* gas-phase adduct of Rh(NH2)2F4 with NH3 preceding protonolysis to Rh(NH2)3F3 and HF, spin multiplicity 4: ωB97X-D3(BJ) distance between the Rh and F atoms whose bond is broken in the reaction 1.98 Å, rhodium-fluorine bond order from Mayer analysis for the bond that the reaction breaks 0.51, distance between the H and N atoms whose bond is broken in the reaction 1.05 Å, hydrogen-nitrogen bond order from Mayer analysis for the bond that the reaction breaks 0.88, Rh-N internuclear distance for the bond formed in going from reactants to products 3.04 Å, Rh-N Mayer bond order (bond formed by the reaction) 0.04
* reactant complex (RC) for RhF6 + (CH3)2NNH2 → Rh(CH3N(CH3)NH)F5 + HF (protolysis, gas phase), spin multiplicity 4: ωB97X-D3(BJ) distance between the Rh and F atoms whose bond is broken in the reaction 1.91 Å, rhodium-fluorine bond order from Mayer analysis for the bond that the reaction breaks 0.62, distance between the H and N atoms whose bond is broken in the reaction 1.03 Å, hydrogen-nitrogen bond order from Mayer analysis for the bond that the reaction breaks 0.92, Rh-N internuclear distance for the bond formed in going from reactants to products 3.47 Å, Rh-N Mayer bond order (bond formed by the reaction) 0.00